Task: estimate the DFT-PBEsol result for trigonal CoZnOSe [P3m1] (remark: doubtful: the average over energy may be far from the value at the Fermi level itself, and can even change the other way).
Answer: electronic density of states near the Fermi level (within about 0.4 eV) 0.642 states/eV per atom

Q: What does DFT-PBEsol give for Zn2SSe [P-4m2]?
A: The volume is 21 Å3/atom.